First-principles data

We ran r2SCAN+U on SrLa₂MnO₆ (C2/c) and found that its average volume per atom is 14.6 Å³/atom.